DFT results

compound & theory & remark & result \\
\hline
OH_ads → H_ads + O_ads on NiSi$_{2}$(111), Si-terminated & harmonic transition-state theory on RPBE//rev-vdW-DF2 & - & lg(k$_{fwd}$/s⁻¹) at 200 °C -3.3; lg(k$_{fwd}$/s⁻¹) at 300 °C -0.6; lg(k$_{fwd}$/s⁻¹) at 400 °C 1.4; log10 of the backward rate constant in site⁻¹ s⁻¹ at 300 °C and unit coverages 5.5 \\
Ni/Si-terminated NiSi(111) with adsorbed CH$_{3}$CH$_{2}$CH$_{2}$N(CH$_{3}$)CH$_{3}$ & detailed balance with unit sticking on rev-vdW-DF2 & this method missed its lab check on binding energies & log10 of the rate constant for desorption in s⁻¹ at 200 °C 3.8; log10 of the rate constant for desorption in s⁻¹ at 300 °C 6.3; log10 of the rate constant for desorption in s⁻¹ at 400 °C 8.0 \\